{"formula": "Mg-Mn-Pt compound MgMnPt2", "sg": "Pmmm", "xc": "PBEsol+DMFT", "calculated band gap [eV]": 0.00}
{"formula": "CuO", "sg": "P42/mmc", "xc": "rSCAN", "calculated band gap [eV]": 0.00}
{"formula": "HfTiNi2Ge4", "sg": "P4mm", "case": "at 10 GPa", "xc": "r2SCAN-L", "calculated band gap [eV]": 0.00}
{"formula": "In4AuSb5 (indium gold antimonide)", "sg": "R3m", "xc": "HISS", "calculated band gap [eV]": 0.00}
{"formula": "CaAl2C2 (calcium aluminum carbide)", "sg": "P-3m1", "xc": "r2SCAN+D4", "calculated band gap [eV]": 1.13}
{"formula": "Be2CdZnTe2Se2", "sg": "Pmm2", "xc": "hybrid DFT (HSE06)", "calculated band gap [eV]": 2.11}
{"formula": "Ba2CdCaSe4 (barium cadmium calcium selenide)", "sg": "P2/m", "xc": "hybrid DFT (HSE06)", "calculated band gap [eV]": 2.29}
{"formula": "Ba2Sn3O8 (barium tin oxide)", "sg": "C2/m", "case": "(001)-plane biaxial strain: -0.75%", "xc": "hybrid DFT (HSE06)", "calculated band gap [eV]": 3.93}